Calculated properties

Crystal	Method	Remark	Result
tetragonal CoGa<sub>3</sub>(001)/stannite Cu<sub>2</sub>CdGeTe<sub>4</sub>(001) interface	r2SCAN+rVV10	this method failed a lab check: work of separation	work of separation (WoS) 1.62 J m⁻²
Fm-3m ZrO2(111) on P-3m1 SnS2(0001)	r2SCAN+rVV10	-	work of separation (WoS) 0.500 J m⁻²; shortest interfacial contact distance 3.12 Å; interfacial dipole energy 0.589 eV
h-YInO<sub>3</sub>(11-20)/hexagonal MoTe<sub>2</sub>(0001) interface	r2SCAN+rVV10	-	work of separation (WoS) 0.439 J m⁻²; shortest interfacial contact distance 2.97 Å; interfacial dipole energy 0.506 eV
trigonal Ta<sub>2</sub>C(10-10)/α-BiNbO<sub>4</sub>(110) interface	r2SCAN+rVV10	this method failed a lab check: work of separation	work of separation (WoS) 3.84 J m⁻²